Simulation summary

## rhombohedral Ni₃BeSi₄ (R3̄m, no. 166)
r2SCAN meta-GGA results
bulk modulus: 181 GPa

## orthorhombic LiY₂O₃ (Immm, no. 71)
r2SCAN meta-GGA results
bulk modulus: 156 GPa

## monoclinic Cd₄SbPI₂ (Pc, no. 7)
r2SCAN+rVV10 results
bulk modulus: 30 GPa

## monoclinic Be₂GeO₄ (P2₁/c, no. 14)
r2SCAN meta-GGA results
bulk modulus: 119 GPa